First-principles data

AFE Pbca HfO2 containing substitutional C (1.56% of anion sites) and compensating O vacancies (1.56% of O sites) (supercell of Hf32CO62, σ_ij = 0 for all components) was studied in r2SCAN (remark: not checked against measurements), where its E − E_Pca2_1 equals -12.5 meV per formula unit. Within rev-vdW-DF2, adsorbed atomic H on Si-terminated NbSi2(10-12) precovered with 16.3 × 10¹⁴ F atoms/cm² (surface cell area 1.53 nm²) (remark: the surface itself rearranges; an adsorbed state may be short-lived; the layer has a lower arrangement that the search missed; may include a further rebuilding of the surface) is found to have a net charge of the adsorbed species by Bader analysis of -0.40 e, an adsorption-induced work function change of -0.02 eV and a harmonic ν_max of the adsorbate of 1513 cm-1. The band of the rock of CH3 bonded to three Ru (2 modes per cell) at the reacting site before the step Me* → CH2* + H* (earlier: Me is adsorbed alone) on pristine Ru(0001) (cell area 1.0 nm²) was studied in PBEsol (remark: not checked against measurements), where its infrared intensity I_⊥ (per cell, field perpendicular to the surface plane) equals 0.0 km/mol. Ti diffusion along the Σ5 (001) twist grain boundary in fcc Al was studied in RPBE (remark: the same calculation in r2SCAN missed its lab check), where its E_m of the Ti–vacancy complex on Al sites, ∥ [-130] equals 1.20 eV, its energy barrier for Ti interstitial or interstitialcy migration along [310] equals 0.93 eV and its energy barrier for Ti interstitial or interstitialcy migration along [-130] equals 0.95 eV. the pre-reactive complex for gas-phase ligand exchange between WH3(O)Cl and BH3 to form WH4(O) and BH2Cl (total electron spin 0) was studied in ωB97X-V, where its tungsten–boron interatomic distance for the additional bond joining the reactants equals 2.21 Å, its Mayer bond order of the additional W–B bond between the two reactants equals 0.56, its tungsten–hydrogen interatomic distance for the additional bond joining the reactants equals 2.18 Å, its Mayer bond order of the additional W–H bond between the two reactants equals 0.18, its hydrogen–boron interatomic distance for the additional bond joining the reactants equals 1.31 Å and its Mayer bond order of the additional H–B bond between the two reactants equals 0.56. Pt migration by the vacancy mechanism in ScAl (Pm-3m) (on Sc's site, paired with a vacancy of Sc) was studied in PBEsol on r²SCAN geometries (remark: the same calculation in r2SCAN missed its lab check; the whole cell distorts, so it may depend on the cell's size; may not be converged with the cell's size; an upper bound), where its extrinsic diffusion activation energy (fixed vacancy concentration) equals 1.00 eV. Within optB86b-vdW, single-layer ZrS2 stacked on polar single-layer CuInP2Se6 (√3×√3-on-1×1 heterostructure, rotation angle θ = 30°, misfit strain in the polar layer, which is polarized toward the ZrS2 on its Cu-containing side) (remark: not checked against measurements; rough, as the gap is nearly or fully closed) is found to have an E_VBM(ZrS2) − E_VBM(polar layer) of -0.998 eV, a top of the ZrS2 valence band referred to the vacuum level under the polar layer of -6.698 eV, a conduction band offset of ZrS2 relative to the polar layer of -0.898 eV and a ZrS2 CBM referenced to the vacuum level on the polar-layer side of -5.575 eV. Fe_i in wurtzite GaN (q = +1, S = 3/2, without phonon–carrier scattering, n_def = 1×10²⁰ cm⁻³) was studied in PBEsol (partly with r²SCAN force constants) + T-matrix and Boltzmann transport (remark: the same calculation in r2SCAN missed its lab check on dopants that give free carriers; the defect's scattering is probably a little low; leaves out scattering by the defect's spin or reorientation), where its mean phonon-defect scattering rate at 1 THz (force-constant perturbation only) equals 0.23 ns⁻¹, its mean phonon-defect scattering rate at 1.5 THz (force-constant perturbation only) equals 1.4 ns⁻¹, its mean phonon-defect scattering rate at 2 THz (force-constant perturbation only) equals 5.8 ns⁻¹, its mean phonon-defect scattering rate at 3 THz (force-constant perturbation only) equals 87 ns⁻¹, its mean phonon-defect scattering rate at 4 THz (force-constant perturbation only) equals 110 ns⁻¹ and its mean phonon-defect scattering rate at 6 THz (force-constant perturbation only) equals 98 ns⁻¹. a bilayer of SnSSe (S-Sn-Se from the bottom) on SnSe2 in AbC AbC stacking (sites lettered from the bottom, anions in capitals, strained to a common lattice) was studied in HSE06-D3(BJ) on r²SCAN+rVV10 geometries (remark: not checked against measurements), where its potential step ΔV (upper minus lower vacuum) equals 251.8 mV. Within r2SCAN, W_Hf–V_O in monoclinic HfO2 (P21/c) (at the O site with 4 Hf neighbors (average distance 2.20 Å), spin moment 2 μB in the +2 charge state and 1 μB in the +1 charge state, with the +2 charge state in a metastable structure) (remark: this method missed its lab check) is found to have an E(+1/+2) - E_VBM of 2.29 eV and an E_CBM - E(+1/+2) of 2.30 eV. Within r2SCAN, a Si vacancy with added H near the interface of nitrided SiO2 on 4H-SiC(11-20) (2.2 Å into the 4H-SiC from interface 1) (remark: one site in one model; a nearby site is lower; a lower state of another sort isn't counted; not checked against measurements) is found to have a binding energy of H relative to a free H atom (positive if bound), charge state -3 before and after binding of 4.40 eV and a hydrogen binding energy referenced to the isolated atom in the n-type limit (Fermi energy at the CBM of 4H-SiC, positive if favorable) of 4.40 eV. Within PBEsol on HSE06 geometries, Al on C's site next to a vacancy of C in C (Fd-3m) (charge -2, spin 1/2, about C2h symmetry, nucleus: C with 4 C at 1.53 to 1.55 Å, 2.45 Å from the atom with the most spin, mean of 4 alike) (remark: not a gapped ground state in this method) is found to have a ¹³C Fermi contact term a of 6.09 MHz, a ¹³C anisotropic hyperfine parameter b (A∥ = a + 2b) of 1.53 MHz and a Voronoi spin population of the atom of 0.010 electrons. V_O in amorphous In-Si-O (In:Si = 5:1 at. ratio) (mean of 5 O sites each with 3 In nearest neighbours, E_F = E_CBM, ½O2 reference) was studied in HSE06 (remark: a learned potential made the glass; not checked against measurements), where its ΔE_f (charge +2) equals 2.65 eV. Within r2SCAN, an O atom (bonded to 3 In; 3.01 Å from the defect) at an O vacancy holding one H (charge -1; as H on metal; the missing O was bonded to 1 In, 2 Ga and 1 Zn; nearest metals Ga at 1.6 Å, Ga at 1.8 Å, Zn at 2.5 Å, In at 2.8 Å and Ga at 3.3 Å) in a-In–Ga–Zn–O with cation ratio In:Ga:Zn = 2:3:1 (remark: not checked against measurements; a learned potential made the glass; metals trap two of the electrons, and in HSE06 such forms are almost never as stable as charge +1; without the cell's charged background, about 0.2 eV higher per unit of positive charge; with the core hole its sign may differ) is found to have an O 1s binding energy shift in the initial-state approximation, relative to the O mean in the pristine film of -0.29 eV and an initial-state oxygen 1s core-electron binding energy minus that of the same atom without the defect of 0.12 eV. The band of the Si-H stretch of SiH bonded to three Si (one mode per cell) at the reacting site after the step Si2H6(g) → Si2H5* + H* (at two neighbouring top atoms (bare Si and bare Si)) on otherwise hydrogen-covered silicon (111) face (cell area 1.2 nm²) was studied in r²SCAN+rVV10 (remark: the product may have lower forms), where its average interatomic distance in the bonds that stretch equals 1.496 Å and its Cartesian force constant of the bonded pair projected onto the bond axis equals 15.8 eV/Å². Within r²SCAN+rVV10//rev-vdW-DF2, cyclo[CH2CH2CH2CHCH] adsorbed on Ir(100) (remark: the same calculation in rev-vdW-DF2 missed its lab check) is found to have an adsorbate binding energy (negative = attractive) of -2.15 eV and a formation energy relative to CH4(g) and H2(g) of 3.27 eV.